First-principles data

At the Boltzmann equation in r²SCAN, with Hg's mass set to 112.4 level, Cu2HgSiS4 (space group Pmn21) (temperature: 300, mass of: Hg, mass: 112.4) shows a relative coherence contribution to the lattice thermal conductivity at 300 K (BTE, r2SCAN, one element's mass changed) of 8.28 %, a 4-phonon to total scattering rate ratio τ_4ph⁻¹/τ_tot⁻¹ for heat-carrying modes with one element's mass rescaled (phonon BTE, r2SCAN, 300 K) of 22.8 %, a κ-weighted median phonon MFP at 300 K with mass substitution on one element (Boltzmann transport, r2SCAN meta-GGA) of 108.7 nm, a κph,a (300 K, r2SCAN BTE, modified mass for one atomic species) of 2.07 W m-1 K-1, a κL along b at 300 K (r2SCAN, phonon BTE, modified mass for one element) of 1.63 W m-1 K-1 and a c-axis lattice thermal conductivity at 300 K from the Boltzmann transport equation in r2SCAN with the atomic mass of one element altered of 1.84 W m-1 K-1.

According to Boltzmann equation in r²SCAN+rVV10, with P's mass set to 74.9, ordered In0.75Ga0.25P (space group P-43m) (temperature: 300, mass of: P, mass: 74.9) has a relative coherence contribution to the lattice thermal conductivity at 300 K (BTE, r2SCAN, one element's mass changed) of 0.82 %, a 4-phonon to total scattering rate ratio τ_4ph⁻¹/τ_tot⁻¹ for heat-carrying modes with one element's mass rescaled (phonon BTE, r2SCAN, 300 K) of 10.5 %, a κ-weighted median phonon MFP at 300 K with mass substitution on one element (Boltzmann transport, r2SCAN meta-GGA) of 296.9 nm, a κph,a (300 K, r2SCAN BTE, modified mass for one atomic species) of 23.22 W m-1 K-1, a κL along b at 300 K (r2SCAN, phonon BTE, modified mass for one element) of 23.22 W m-1 K-1 and a c-axis lattice thermal conductivity at 300 K from the Boltzmann transport equation in r2SCAN with the atomic mass of one element altered of 23.22 W m-1 K-1.

At the Boltzmann equation in r²SCAN, with Ta's mass set to 112.4 level, sulvanite-type Cu3TaS4 (temperature: 300, mass of: Ta, mass: 112.4) shows a relative coherence contribution to the lattice thermal conductivity at 300 K (BTE, r2SCAN, one element's mass changed) of 2.43 %, a 4-phonon to total scattering rate ratio τ_4ph⁻¹/τ_tot⁻¹ for heat-carrying modes with one element's mass rescaled (phonon BTE, r2SCAN, 300 K) of 10.1 %, a κ-weighted median phonon MFP at 300 K with mass substitution on one element (Boltzmann transport, r2SCAN meta-GGA) of 63.2 nm, a κph,a (300 K, r2SCAN BTE, modified mass for one atomic species) of 4.67 W m-1 K-1, a κL along b at 300 K (r2SCAN, phonon BTE, modified mass for one element) of 4.67 W m-1 K-1 and a c-axis lattice thermal conductivity at 300 K from the Boltzmann transport equation in r2SCAN with the atomic mass of one element altered of 4.67 W m-1 K-1.